Simulation summary

At the GGA-PBEsol level, CdPb3SSe3 (Amm2) (Amm2 order) shows a median ħω of optical transitions of 2.514 eV.